Calculations on Au5Zn (space group P-62m, #189) (-0.5% [0001] uniaxial strain) with optB88-vdW yield a DOS near EF (about ±0.2 eV) of 0.278 states/eV per atom.
Calculations on RuRh2In3 (space group P4/mmm, #123) with optPBE-vdW yield a DOS near EF (about ±0.2 eV) of 0.383 states/eV per atom.
With GW (G0W0@PBE), we obtain for niobium dicarbide (space group P6/mmm, #191) a DOS near EF (about ±0.2 eV) of 0.453 states/eV per atom and a mean Fermi velocity ⟨vF⟩ of 7.996 10⁵ m/s.
With LDA, we obtain for TiNbZn4 (space group F-43m) (-4.5% biaxial strain in the (001) plane, other dimensions held) a DOS near EF (about ±0.2 eV) of 1.033 states/eV per atom.